r2SCAN-D4/SMD//B3LYP-D4 run on Y–O bond cleavage in Y(OH)2(H2O)-OY(OH)2(H2O) (a cluster model of Y2O3) by HF2⁻ in aqueous solution, extra explicit waters: 3, etchant: 1 M, path: new group binds to the metal first (remark: this method missed its lab check; includes the metal's uptake of water; the metal may hold too few waters; forms with a further bridge, which can be much lower, were left out) finished: free energy of the pre-reaction complex with respect to the isolated reactants at 25 °C = -83.1 kJ/mol, G(TS1) − G(separated reactants) for Y–F formation at 25 °C = -68.7 kJ/mol, ΔG(separated reactants → transition state 2) for forming the Y–F bond at 25 °C = -96.9 kJ/mol, relative Gibbs energy of TS3 (Y-O scission, 25 °C, separated reactants = 0) = -106.3 kJ/mol
r²SCAN run on amorphous In-Ga oxide (In:Ga = 1:2), O atom (bonded to 1 In and 2 Ga; 2.48 Å from the defect) at an O vacancy holding one H (charge +1; as H on metal; the missing O was bonded to 1 In and 3 Ga; nearest metals Ga at 1.9 Å, Ga at 1.9 Å, Ga at 2.2 Å, In at 2.3 Å and Ga at 3.4 Å) (remark: such values missed their lab check; a learned potential made the glass) finished: C_Q(¹⁷O) = 5.49 MHz, asymmetry parameter η of the electric field gradient tensor = 0.50